formula & space group & case & expt. & method & result \\
\hline
rock-salt SnAs & Fm-3m & compare: structure & - & RPBE & band gap in RPBE 0.00 eV \\
L12 Pt$_3$Ga & - & - & - & r²SCAN & density 18.23 g/cm³; cohesive energy 5.43 eV/atom; states at Fermi level 0.684 per eV per atom \\
CsSbO2 & C2/c & (110) surface & - & r²SCAN+rVV10 & surface energy 0.30 J/m2 \\
SrRuSi & P4/nmm & (001) surface & - & PBE & work function 2.50 eV \\
Gd$_2$PtAl$_6$Ge$_4$ & R-3m & - & - & r²SCAN & net magnetic moment 1.10 μB/atom \\
SmSF & Amm2 & - & SmSF (tetragonal PbFCl type, P4/nmm): density = 6.49 g/cm³ (X-ray density) & r²SCAN & density 6.40 g/cm³; energy above competing phases 19 meV/atom \\
LaRhGe$_2$ & Cmcm & - & - & r²SCAN & formation energy -0.93 eV/atom \\
CeBe$_2$N$_2$ & I4/mmm & - & - & r²SCAN & volume 9.8 Å³/atom \\